| crystal | case | functional | remark | surface-normal component of the infrared intensity per cell [km/mol] |
|---|---|---|---|---|
| hydroxylated (101) face of α-cristobalite SiO2 with 4.9 OH nm⁻² present as single silanols | band of the C-C stretch of CH2 bonded to two C (mixed with the bend of CH bonded to two C and Ir; the 4th highest in wavenumber of 4 such; one mode per cell) at the reacting site after the step O-H* + Ir(EtCp)(cod) → O-Ir(cod)* + EtCpH (cod = 1,5-cyclooctadiene), 1.6 nm² supercell | rev-vdW-DF2 | not checked against measurements; the product may have lower forms | 0.8 |